Calculated properties

| formula | symmetry | functional | remark | result |
|---|---|---|---|---|
| CaAg2SnTe4 | No. 121 | DFT (PBEsol) | - | reciprocal of the direction-averaged inverse hole effective mass 0.242 m₀ |
| Mg3Ge2CN6 | No. 12 | DFT-LDA | - | reciprocal of the direction-averaged inverse hole effective mass 0.945 m₀; highest phonon frequency at q = 0 for the cell used in the calculation 2019 1/cm |
| Mg4S5O3 | R3 | DFT (PBEsol) | - | reciprocal of the direction-averaged inverse hole effective mass 1.570 m₀; modulus of rigidity (Hill average) 40.52 GPa; Young's modulus (Voigt–Reuss–Hill average) 104.0 GPa; highest phonon frequency at q = 0 for the cell used in the calculation 647.3 1/cm; ΔE_mix vs. Pa-3 MgO2 and Pa-3 MgS2 0.769 meV per atom; VRH Poisson's ratio 0.283 |
| Mg2HgCd3S3Te3 | No. 157 | r2SCAN+SOC | - | reciprocal of the direction-averaged inverse hole effective mass 0.319 m₀; ΔE_mix vs. P3m1 MgCdSTe and P3m1 HgCdSTe 0.518 meV per atom |
| RbInSbH | P3m1 | r2SCAN meta-GGA | - | reciprocal of the direction-averaged inverse hole effective mass 0.154 m₀ |
| BeCd3STe3 | R3m | PBEsol+U | - | reciprocal of the direction-averaged inverse hole effective mass 0.183 m₀ |
| CsLiTe | No. 187 | MGGAC | doubtful | reciprocal of the direction-averaged inverse hole effective mass 0.974 m₀ |
| Ca4AsSeSCl | No. 119 | r2SCAN meta-GGA | doubtful | reciprocal of the direction-averaged inverse hole effective mass 0.592 m₀ |
| ordered Ga0.5In0.5S | No. 160 | TASK | doubtful | reciprocal of the direction-averaged inverse hole effective mass 0.453 m₀ |
| BaSr2SiO5 | No. 69 | DFT-LDA | doubtful | reciprocal of the direction-averaged inverse hole effective mass 1.043 m₀ |
| Ag2NaAsSe4 | No. 82 | HSEsol | doubtful | reciprocal of the direction-averaged inverse hole effective mass 1.185 m₀ |
| Rb3NbO4 | No. 44 | DFT-LDA | - | reciprocal of the direction-averaged inverse hole effective mass 3.006 m₀ |
| Ba2ZnO2Br2 | C2/m | DFT (PBEsol) | doubtful: two programs disagree under PBEsol | reciprocal of the direction-averaged inverse hole effective mass 2.620 m₀ |
| ordered SrCaCdAsSb0.5P0.5 | No. 8 | HISS+SOC | - | reciprocal of the direction-averaged inverse hole effective mass 0.270 m₀; ΔE_mix vs. Cmc21 SrCaCdAsSb and Cmc21 SrCaCdAsP 15.11 meV per atom |
| Sc2InAlN4 | R-3m | WC | - | reciprocal of the direction-averaged inverse hole effective mass 0.632 m₀ |
| ordered BaLaAgSe0.5S2.5 | No. 8 | WC | - | reciprocal of the direction-averaged inverse hole effective mass 0.582 m₀ |